Computed values

- iPrOH adsorbed on Si(100)-(2×1), with one F on each dimer atom, molecular adsorption, coverage 0.85 nm⁻²: r²SCAN+rVV10 shortest adsorbate-surface O(ads)···Si(surf) contact (non-bonded) 3.05 angstrom, largest change in d(C–O) from the free to the adsorbed molecule 0.023 angstrom